DFT results

With r2SCAN, we obtain for Ti₃CrC₄ (Pm3̄m, #221) a density of 5.15 g/cm³, an energy above competing phases of 78 meV/atom, a cohesive energy of 6.66 eV/atom and a states at Fermi level of 0.73 per eV per atom. Calculations on Zn2GaPN4 (I-42m) with r2SCAN yield a density of 5.65 g/cm³ and a cohesive energy of 4.09 eV/atom. With r2SCAN, we obtain for RaLuCuSe₃ (C2/m, #12) a density of 6.97 g/cm³, an energy above competing phases of 159 meV/atom and a cohesive energy of 4.48 eV/atom. Calculations on TiPtSi (Pnma) with PBE yield a density of 10.01 g/cm³, an energy above competing phases of -208 meV/atom, a cohesive energy of 6.14 eV/atom and a states at Fermi level of 0.18 per eV per atom. With r2SCAN+D4, we obtain for LiAgTe₂F₁₀ (P2/c, #13) a density of 4.57 g/cm³ and an energy above competing phases of 13 meV/atom. Calculations on Zr2Fe3Ga (R-3m) with PBE yield a density of 7.78 g/cm³, an energy above competing phases of 23 meV/atom, a cohesive energy of 5.33 eV/atom and a states at Fermi level of 0.70 per eV per atom. Experimentally, S8O (Pca21) has a density of 2.13 g/cm³. Calculations on cyclooctasulfur monoxide (P1̄, #2) with r2SCAN+D4 yield a density of 2.02 g/cm³ and an energy above competing phases of 73 meV/atom. With r2SCAN, we obtain for FeCr₃O₄(OH)₄ (Cm, #8) a density of 4.49 g/cm³, an energy above competing phases of 1 meV/atom and a cohesive energy of 4.76 eV/atom. With r2SCAN, we obtain for scandium sesquichloride (P6₃22, #182) a density of 3.23 g/cm³, an energy above competing phases of 139 meV/atom, a cohesive energy of 4.28 eV/atom and a states at Fermi level of 0.18 per eV per atom. In experiments on La2PdO4 (I4/mmm), the density is 7.177 g/cm³ (powder, X-ray). Calculations on T′-La₂PdO₄ (I4/mmm, #139) with r2SCAN yield a density of 7.16 g/cm³, an energy above competing phases of 41 meV/atom and a cohesive energy of 6.15 eV/atom. Calculations on AgNi(HF₂)F₄ (P1̄, #2) with r2SCAN+U yield a density of 4.23 g/cm³ and an energy above competing phases of -4 meV/atom. Calculations on Sr(OH)₂·H₂O (Pmc2₁, #26) with r2SCAN+rVV10 yield a density of 3.16 g/cm³, an energy above competing phases of -19 meV/atom and a cohesive energy of 4.16 eV/atom. With r2SCAN+rVV10, we obtain for CsHSO₄·H₂O (P1, #1) a density of 2.92 g/cm³, an energy above competing phases of 25 meV/atom and a cohesive energy of 4.01 eV/atom. With r2SCAN+rVV10, we obtain for AuInO₂ (R3̄m, #166) a density of 9.80 g/cm³, an energy above competing phases of 32 meV/atom and a cohesive energy of 4.24 eV/atom. With r2SCAN, we obtain for V₅Al₂B₄ (Immm, #71) a density of 5.02 g/cm³, a cohesive energy of 5.71 eV/atom and a states at Fermi level of 0.487 per eV per atom. Calculations on PaAl4 (Imma) with r2SCAN yield a density of 5.96 g/cm³, an energy above competing phases of -1 meV/atom, a cohesive energy of 4.37 eV/atom and a states at Fermi level of 0.93 per eV per atom. Calculations on Ti2OsIr5B (P4/nmm) with PBE yield a density of 16.68 g/cm³, an energy above competing phases of 23 meV/atom, a cohesive energy of 7.52 eV/atom and a states at Fermi level of 0.30 per eV per atom. With PBE, we obtain for Ti₅Te₄ (I4/m, #87) a density of 6.38 g/cm³, an energy above competing phases of -74 meV/atom, a cohesive energy of 4.70 eV/atom and a states at Fermi level of 0.75 per eV per atom. Calculations on Sc₃Zr₅Co₄Si₈ (Pmm2, #25) with r2SCAN yield a density of 5.51 g/cm³, an energy above competing phases of 68 meV/atom, a cohesive energy of 5.65 eV/atom and a states at Fermi level of 0.60 per eV per atom. With r2SCAN, we obtain for La2V2O3Te2 (I4/mmm) a density of 6.51 g/cm³, an energy above competing phases of 53 meV/atom and a cohesive energy of 5.78 eV/atom. With r2SCAN, we obtain for LiSrCu₂F₇ (P1, #1) a density of 4.24 g/cm³ and a cohesive energy of 4.26 eV/atom. With r2SCAN, we obtain for La₂Co₂GaSi (P4mm, #99) a density of 6.58 g/cm³, an energy above competing phases of 36 meV/atom, a cohesive energy of 4.65 eV/atom and a states at Fermi level of 0.65 per eV per atom. With r2SCAN+rVV10, we obtain for La₂I₂Br (R3̄m, #166) a density of 5.68 g/cm³, an energy above competing phases of 50 meV/atom, a cohesive energy of 4.16 eV/atom and a states at Fermi level of 0.54 per eV per atom. Calculations on CsMnGaF₆ (Imma, #74) with r2SCAN+U yield a density of 4.26 g/cm³ and an energy above competing phases of 7 meV/atom.